Simulation summary

We ran rev-vdW-DF2 with spin-orbit coupling on 4-layer GaSe with AbbA BccB CbbC BaaB stacking (site order: bottom to top, uppercase = anion) (remark: not checked against measurements) and found that its wavefunction weight on layer 1 from the bottom at the conduction band edge E$_{c}$ is 23 %, its wavefunction weight on layer 2 from the bottom at the conduction band edge E$_{c}$ is 30 %, its wavefunction weight on layer 3 from the bottom at the conduction band edge E$_{c}$ is 28 % and its wavefunction weight on layer 4 from the bottom at the conduction band edge E$_{c}$ is 20 %.